| Formula | Theory | Remark | Result |
|---|---|---|---|
| interstitial hydrogen in amorphous indium scandium oxide (In:Sc = 5:1) | HSE06 (relaxed in HSE06) | a learned potential made the glass; not checked against measurements; only 4 of 12 sites gave a value; in r2SCAN it would probably ionise first at most sites | site-to-site spread (SD) of the lowest single-jump barrier, metal-site H to OH, q = -1 0.28 eV |
| amorphous InGaZnO$_4$ with an O vacancy, quenched at a rate of 3 K/ps | DD-PBE0 | a learned potential made the glass; not checked against measurements; in r2SCAN it would probably ionise first at most sites; a larger cell would probably lower r2SCAN's barrier at most sites | σ of the lowest one-hop vacancy barrier over sites, charge 0 0.44 eV |
| interstitial hydrogen in amorphous indium hafnium oxide (In:Hf = 5:1) | HSE06 (relaxed in HSE06) | a learned potential made the glass; not checked against measurements | σ of the lowest one-hop proton barrier to another O over sites, charge +1 0.27 eV |
| interstitial H in amorphous In-Si-Zn oxide (In:Si:Zn = 3:1:2) | HSE06 hybrid DFT | a learned potential made the glass; not checked against measurements | σ of the lowest one-hop proton barrier to another O over sites, charge +1 0.24 eV |
| interstitial F in amorphous In-Ga-Zn oxide (In:Ga:Zn = 10:1:1) | HSE06 hybrid DFT | a learned potential made the glass; not checked against measurements; a lower hop is often missed; one hop doesn't show how mobile it is; the sites that gave a value needn't be typical | std. dev. over sites of the minimum single-hop F migration energy, charge state -1 0.51 eV |